First-principles data

[GGA-PBE] ThCr2Si2-type LaCo2Si2 [I4/mmm]: average DOS within approximately ±0.2 eV of the Fermi level = 0.798 states/eV per atom, free-carrier plasma energy averaged over all directions = 3.886 eV, bare in-plane plasma frequency ω_p,ab = 3.184 eV, unscreened plasma frequency along c = 5.003 eV, orientation-averaged ρλ product = 13.53 10⁻¹⁶ Ω m², basal-plane ρλ = 17.82 10⁻¹⁶ Ω m²
[EAM (force field)] NiCu3 [Cmmm], under biaxial strain of -1.2% in the (100) plane: E_strained − E_unstrained = 2.905 meV/atom, average in-plane normal stress (+ tensile, − compressive) = -3.361 GPa